* CsAgPdO₂ in C2/m, #12, on the lattice of CsKPdO2: DFT (PBEsol) (remark: doubtful) mean distance from the Ag site to its 4 nearest neighbours 2.696 Å
* Pt₂Cu₅Ni in I4/mmm, #139: DFT (PBEsol) longitudinal speed of sound in a polycrystal 4.795 km/s, transverse speed of sound in a polycrystal 2.315 km/s, elastic Debye temperature 336.5 K
* AgZn2GaSe4 in I-42m, -2.4% uniaxial strain along [110]: Hartree-Fock volume 26 Å³/atom
* Ag₃TaSSe₃ in R3m, #160: rSCAN (remark: doubtful: it includes the strain energy of another functional's geometry) formation energy -0.5 eV/atom
* CaCu₂Sn₂ in C2/m, #12, -1.5% uniaxial strain along [001]: DFT (PBEsol) (remark: without LO-TO splitting) highest zone-center phonon frequency 227 cm-1
* NaPt₂Se₃ in R-3m, #166: EV93 mean electron effective mass 0.35 m_e
* CaPtP in P6₃/mmc, #194: DFT (PBEsol) resistivity times mean free path, ρλ (in the basal plane) 9.368 10⁻¹⁶ Ω m², resistivity times mean free path, ρλ (along c) 65.91 10⁻¹⁶ Ω m², Poisson's ratio (Hill average) 0.329, longitudinal speed of sound in a polycrystal 4.502 km/s, transverse speed of sound in a polycrystal 2.271 km/s, elastic Debye temperature 281.3 K
* AlN in P42/mnm, +1.5% uniaxial strain along [110]: HSE06 hybrid DFT computed band gap 5.2 eV; vs measured: unstrained AlN (hexagonal, P63mc): band gap 5.9 eV (293 K)
* Nb₅Pd in Cmmm, #65, -1% biaxial strain in the (010) plane: r2SCAN meta-GGA computed band gap 0.0 eV
* Hg3Zn5S5Se3 in P3m1: sX-LDA computed band gap 0.5 eV
* Al₄NAs₂P in P3m1, #156: HSE06 hybrid DFT mean electron effective mass 0.17 m_e
* Cu2Al3 in P-3m1, +2.4% shear strain between [11-20] and [0001]: r2SCAN meta-GGA mean distance to the nearest neighbour 2.452 Å, shortest distance from Cu to its first shell of neighbours 2.446 Å, longest distance from Cu to its first shell of neighbours 2.892 Å